[transition-state theory on r2SCAN+rVV10] a-Al2O3 (7.2 OH/nm²), reaction [C2H5O]* + MoCl5 → Cl* + [C2H5O]MoCl4 at a full inhibitor layer of ethanol (bound by EtOH + OH* → C2H5O* + H2O; 5.4 per nm²), 1.11 nm² supercell, gas pressure 10 Pa (remark: not checked against measurements; from a constrained structure, not a true saddle; in the adsorbed product the ligand only bridges to the surface; one patch of a glass that a learned potential made; the slab has a lower form; with estimated vibrations): log10 of the net rate per site in s⁻¹, ignoring competing reactions (250 °C) = 2.0, log10 of the net rate per site in s⁻¹, ignoring competing reactions (400 °C) = 1.0, log10 of the net rate per site in s⁻¹, ignoring competing reactions (550 °C) = 0.4
[transition-state theory on rev-vdW-DF2//r2SCAN+rVV10] SiOCH model surface of methylated a-SiO2 (2.8 Si-CH3/nm², 1.4 OH/nm²), reaction O-H* + Ru(EtCp)2 → O-Ru(EtCp)* + EtCpH (Ru(EtCp)2 = bis(ethylcyclopentadienyl)ruthenium) at a full inhibitor layer of butylphosphonic acid (bound by BuPO3H2 + OH* → PC4H10O3* + H2O; 0.7 per nm²), 1.45 nm² supercell, gas pressure 10 Pa (remark: not checked against measurements; one patch of a glass that a learned potential made; the slab may have a lower form; with estimated vibrations): log10 of the net rate per site in s⁻¹, ignoring competing reactions (150 °C) = -23.7, log10 of the net rate per site in s⁻¹, ignoring competing reactions (250 °C) = -18.4, log10 of the net rate per site in s⁻¹, ignoring competing reactions (350 °C) = -15.1
[transition-state theory on optB88-vdW//r2SCAN+rVV10] clean (0001) facet of Ru, reaction HfCp(NMe2)3 → C11H22HfN3* + H* (by C-H scission; HfCp(NMe2)3 = (cyclopentadienyl)tris(dimethylamido)hafnium) at a full inhibitor layer of thiophene (bound by thiophene → C4H4S*; 2.5 per nm²), less one molecule per cell,, 1.57 nm² supercell, gas pressure 10 Pa (remark: not checked against measurements; assumes that the H is carried off; with estimated vibrations): log10 of the net rate per site in s⁻¹, ignoring competing reactions (150 °C) = 3.5, log10 of the net rate per site in s⁻¹, ignoring competing reactions (250 °C) = 1.5, log10 of the net rate per site in s⁻¹, ignoring competing reactions (350 °C) = 0.2
[transition-state theory on optB88-vdW//r2SCAN+rVV10] clean (111) facet of Cu, reaction HfCp(NMe2)3 → C11H22HfN3* + H* (by C-H scission; HfCp(NMe2)3 = (cyclopentadienyl)tris(dimethylamido)hafnium) at a full inhibitor layer of iodoethane (bound by EtI → C2H5* + I*; 2.7 per nm²), less one molecule per cell,, 1.48 nm² supercell, gas pressure 10 Pa (remark: not checked against measurements; a product has no bond to the surface, and might desorb; assumes that the H is carried off; with estimated vibrations): log10 of the net rate per site in s⁻¹, ignoring competing reactions (150 °C) = 3.9, log10 of the net rate per site in s⁻¹, ignoring competing reactions (250 °C) = 2.9, log10 of the net rate per site in s⁻¹, ignoring competing reactions (350 °C) = 2.1
[transition-state theory on r2SCAN+rVV10] clean (110) facet of W, reaction [C5H4N]* + HfCp(NMe2)3 → NMe2* + [C5H4N]Hf(C5H5)(NMe2)2* (HfCp(NMe2)3 = (cyclopentadienyl)tris(dimethylamido)hafnium) at a full inhibitor layer of pyridine (bound by pyridine → C5H4N* + ½ H2; 4.7 per nm²), less one molecule per cell,, 1.48 nm² supercell, gas pressure 10 Pa (remark: not checked against measurements; a structure isn't fully relaxed; from a constrained structure, not a true saddle; the final products' energy is unknown; with estimated vibrations): log10 of the net rate per site in s⁻¹, ignoring competing reactions (150 °C) = -22.4, log10 of the net rate per site in s⁻¹, ignoring competing reactions (250 °C) = -19.5, log10 of the net rate per site in s⁻¹, ignoring competing reactions (350 °C) = -17.5
[transition-state theory on HSE06-D3(BJ)//r2SCAN+rVV10] amorphous Si3N4 with 4.3×10¹⁴ cm⁻² NH2 and 4.3×10¹⁴ cm⁻² NH, reaction N-H* + HfCp(NMe2)3 → N-Hf(C5H5)(NMe2)2* + HNMe2 (HfCp(NMe2)3 = (cyclopentadienyl)tris(dimethylamido)hafnium) at a full inhibitor layer of 2,2,6,6-tetramethyl-3,5-heptanedione (enol) (bound by Hthd + NH2* → C11H19O2* + NH3; 1.7 per nm²), 1.16 nm² supercell, gas pressure 10 Pa (remark: not checked against measurements; from a constrained structure, not a true saddle; its edge-sharing tetrahedra may be unusually reactive; one patch of a glass that a learned potential made; the final products' energy is unknown; the slab has a lower form; with estimated vibrations): log10 of the net rate per site in s⁻¹, ignoring competing reactions (150 °C) = -82.9, log10 of the net rate per site in s⁻¹, ignoring competing reactions (250 °C) = -67.9, log10 of the net rate per site in s⁻¹, ignoring competing reactions (350 °C) = -57.7
[transition-state theory on optB88-vdW//r2SCAN+rVV10] bare Mo(110), reaction MoOCl4 → MoOCl3* + Cl* at a full inhibitor layer of butanal (bound by butanal → C4H7O* + ½ H2; 5.9 per nm²), less one molecule per cell,, 1.54 nm² cell, gas at 10 Pa (remark: not checked against measurements; a product has no bond to the surface, and might desorb; from a constrained structure, not a true saddle; the adsorbed precursor is ionized, so this holds only at about one per cell; the product can fall back, so it assumes a further step that takes 1 s; the rate leaves out the wait in a deeper state, so may be far too fast; the top may be a constrained point on the way into the layer; with estimated vibrations): log10 of the net rate per site in s⁻¹, ignoring competing reactions (250 °C) = -1.2, log10 of the net rate per site in s⁻¹, ignoring competing reactions (400 °C) = -1.5, log10 of the net rate per site in s⁻¹, ignoring competing reactions (550 °C) = -3.4
[transition-state theory on optB88-vdW//r2SCAN+rVV10] 4H-SiC(0001) slab with every top-layer silicon atom terminated by one hydrogen atom, reaction Si-H* + Hf(NMe2)4 → Si-NMe2* + HfH(NMe2)3 (Hf(NMe2)4 = tetrakis(dimethylamido)hafnium), 0.98 nm² supercell, gas pressure 10 Pa (remark: r2SCAN+rVV10 missed its lab check on sticking probabilities; on the hexagonally stacked one of this polytype's two terraces; with estimated vibrations): log10 of the net rate per site in s⁻¹, ignoring competing reactions (150 °C) = -21.3, log10 of the net rate per site in s⁻¹, ignoring competing reactions (250 °C) = -18.2, log10 of the net rate per site in s⁻¹, ignoring competing reactions (350 °C) = -16.2, log10 of the net rate per site in s⁻¹, ignoring competing reactions (450 °C) = -14.6
[transition-state theory on r2SCAN+rVV10] clean C54-TiSi2(001), reaction Hf(NMe2)4 → Hf(NMe2)3* + NMe2* (Hf(NMe2)4 = tetrakis(dimethylamido)hafnium) at a full inhibitor layer of pyridine (bound by pyridine → C5H4N* + H*; 3.8 per nm²), 1.57 nm² supercell, gas pressure 10 Pa (remark: not checked against measurements; an unconfirmed saddle; the inhibitors move aside, over an unknown barrier; the product can fall back, so it assumes a further step that takes 1 s; the slab has a lower form; with estimated vibrations): log10 of the net rate per site in s⁻¹, ignoring competing reactions (150 °C) = -31.7, log10 of the net rate per site in s⁻¹, ignoring competing reactions (250 °C) = -27.9, log10 of the net rate per site in s⁻¹, ignoring competing reactions (350 °C) = -26.4
[transition-state theory on ωB97M-V//r2SCAN+rVV10] a-HfO2 (6.7 OH/nm²), reaction O-H* + HfI4 → O-HfI3* + HI at a full inhibitor layer of aniline (bound by aniline + OH* → C6H6N* + H2O; 4.2 per nm²), less one molecule per cell,, 1.19 nm² supercell, gas pressure 10 Pa (remark: not checked against measurements; one patch of a glass that a learned potential made; with estimated vibrations): log10 of the net rate per site in s⁻¹, ignoring competing reactions (150 °C) = 1.1, log10 of the net rate per site in s⁻¹, ignoring competing reactions (250 °C) = 0.5, log10 of the net rate per site in s⁻¹, ignoring competing reactions (350 °C) = 0.1
[transition-state theory on rev-vdW-DF2//r2SCAN+rVV10] bare TiN(100), reaction AlMe3 → C3H8Al* + H* (by C-H scission, on the surface's metal atoms; AlMe3 = trimethylaluminium), 1.16 nm² cell, gas at 10 Pa (remark: this method missed its lab check on sticking probabilities; assumes that the H is carried off): log10 of the net rate per site in s⁻¹, ignoring competing reactions (150 °C) = -8.0, log10 of the net rate per site in s⁻¹, ignoring competing reactions (250 °C) = -4.1, log10 of the net rate per site in s⁻¹, ignoring competing reactions (350 °C) = -2.6, log10 of the net rate per site in s⁻¹, ignoring competing reactions (450 °C) = -2.5
[transition-state theory on optB88-vdW//r2SCAN+rVV10] amorphous TiO2 with 4.1 OH per nm², reaction O-H* + MoCl5 → O-MoCl4* + HCl at a full inhibitor layer of aniline (bound by aniline + OH* → C6H6N* + H2O; 2.7 per nm²), 1.46 nm² cell, gas at 10 Pa (remark: not checked against measurements; from a constrained structure, not a true saddle; its electronic state is in doubt; one patch of a glass that a learned potential made; the products lie above the transition state; with estimated vibrations): log10 of the net rate per site in s⁻¹, ignoring competing reactions (250 °C) = 2.6, log10 of the net rate per site in s⁻¹, ignoring competing reactions (400 °C) = 1.8, log10 of the net rate per site in s⁻¹, ignoring competing reactions (550 °C) = 1.2
[transition-state theory on r2SCAN+rVV10] bare WC(0001), ending in W, reaction Hf(NMe2)4 → Hf(NMe2)3* + NMe2* (Hf(NMe2)4 = tetrakis(dimethylamido)hafnium), 0.88 nm² cell, gas at 10 Pa (remark: this method missed its lab check on sticking probabilities; crowded by its periodic images; the product can fall back, so it assumes a further step that takes 1 s; with estimated vibrations): log10 of the net rate per site in s⁻¹, ignoring competing reactions (150 °C) = -6.8, log10 of the net rate per site in s⁻¹, ignoring competing reactions (250 °C) = -5.6, log10 of the net rate per site in s⁻¹, ignoring competing reactions (350 °C) = -4.8, log10 of the net rate per site in s⁻¹, ignoring competing reactions (450 °C) = -4.2
[transition-state theory on HSE06-D3(BJ)//r2SCAN+rVV10] hydroxylated monoclinic ZrO2(-111) with 4.5 bridging OH nm⁻², reaction O-[C3H9Si]* + MoO2Cl2 → O-MoO2Cl* + [C3H9Si]Cl at a full inhibitor layer of (dimethylamino)trimethylsilane (bound by SiMe3(NMe2) + H* → SiC3H9* + C2H7N; 3.0 per nm²), 1.33 nm² supercell, gas pressure 10 Pa (remark: not checked against measurements; from a constrained structure, not a true saddle; the top may be a constrained point on the way into the layer; with estimated vibrations): log10 of the net rate per site in s⁻¹, ignoring competing reactions (250 °C) = -6.7, log10 of the net rate per site in s⁻¹, ignoring competing reactions (400 °C) = -5.5, log10 of the net rate per site in s⁻¹, ignoring competing reactions (550 °C) = -4.8
[transition-state theory on ωB97M-V//r2SCAN+rVV10] a-Ta2O5 (4.7 OH/nm²), reaction C3H9Si* + H2 → C3H10Si + H* at a full inhibitor layer of (dimethylamino)trimethylsilane (bound by SiMe3(NMe2) + H* → SiC3H9* + C2H7N; 3.9 per nm²), 1.27 nm² supercell, gas pressure 10 Pa (remark: r2SCAN+rVV10 missed its lab check on layers' densities and losses; one patch of a glass that a learned potential made; the loss may only thin the layer; the slab has a lower form; with estimated vibrations): log10 of the net rate per site in s⁻¹, ignoring competing reactions (150 °C) = -26.8, log10 of the net rate per site in s⁻¹, ignoring competing reactions (250 °C) = -21.2, log10 of the net rate per site in s⁻¹, ignoring competing reactions (350 °C) = -17.4, log10 of the net rate per site in s⁻¹, ignoring competing reactions (450 °C) = -14.7